Simulation summary

* hydroxylated (001) surface of anatase TiO₂ with 4.7 terminal OH groups per nm², Ti atom (in C2H8NOTi; bonded to O and N, and to 2 O of the surface) of the adsorbed product of the step (O)2Ti(NMe2)2* + H2O → (O)2Ti(NMe2)(OH)* + HNMe2 (earlier: Ti(NMe2)4 binds at O-H and loses NMe2 as HNMe2, then the grafted group loses NMe2 as HNMe2 to another O-H), adsorbed at an areal density of 0.78/nm²: r2SCAN ΔSCF on r2SCAN+rVV10 geometries (remark: not checked against measurements; the real surface's full reconstruction is left out; one NMe2 had taken a further hydrogen beforehand, which the equation doesn't show; the product may have lower forms; less sure for a transition metal in a compound) initial-state part of the Ti 2p3/2 shift (relative to Ti bonded to 4 N in gaseous Ti(NMe2)4) 3.14 eV